{"compound": "InAl3As4", "space_group": "P-43m", "system": "Pd on In's site, an ordered alloy", "method": "HSE06", "nearest-neighbour Pd–As distance, charge state -2 [angstrom]": 2.47, "displacement of Pd from the lattice site in charge state -2 [angstrom]": 0.01, "nearest-neighbour Pd–As distance, charge state -3 [angstrom]": 2.45, "displacement of Pd from the lattice site in charge state -3 [angstrom]": 0.01}
{"compound": "ordered Ga0.875Al0.125As", "space_group": "F-43m", "system": "Pd_Al center, atomically ordered alloy", "method": "DD-RSH-CAM", "nearest-neighbour Pd–As distance, charge state -2 [angstrom]": 2.42, "displacement of Pd from the lattice site in charge state -2 [angstrom]": 0.08}